DFT results

With LDA, we obtain for an As_{Sn} center in Nb4Co4Sn3Pb [P-43m] (1 in 6) a calculated widest gap near the Fermi level of 0.948 eV and a calculated gap between filled and empty levels of 0.000 eV.
Calculations on a Se_{Mg}^× center (site 2 of 4) in ordered MgSe0.75Te0.25 [Cm] (32-atom cell) with HSE06@PBE yield a calculated widest gap near the Fermi level of 1.981 eV and a calculated gap between filled and empty levels of 1.981 eV.
Calculations on ordered Sn0.2Si0.8C [Cm] with LDA yield a calculated widest gap near the Fermi level of 0.976 eV and a calculated gap between filled and empty levels of 0.976 eV.
With GGA-PBE, we obtain for Al substituting for Ge in SnGeO4 [Cmmm] (1 in 4) a calculated widest gap near the Fermi level of 1.312 eV and a calculated gap between filled and empty levels of 0.000 eV.
With GGA-PBEsol, we obtain for Li2NbSbO6 [R3] a calculated widest gap near the Fermi level of 2.631 eV and a calculated gap between filled and empty levels of 2.631 eV.
Calculations on Y3ScO6 [R3] with PW91 yield a calculated widest gap near the Fermi level of 4.600 eV and a calculated gap between filled and empty levels of 4.600 eV.
Calculations on a N_{O} center (site 6 of 6) in ordered Hf0.75Zr0.25O2 [Pmm2] (1 in 16) with HSE06@PBE yield a calculated widest gap near the Fermi level of 3.274 eV, a calculated gap between filled and empty levels of 1.656 eV, a net spin moment of the cell of 1 μB and a largest spin moment on one atom of 0.227 μB.
Calculations on Mo4S6SeTe [P3m1] with LDA yield a calculated widest gap near the Fermi level of 0.235 eV and a calculated gap between filled and empty levels of 0.235 eV.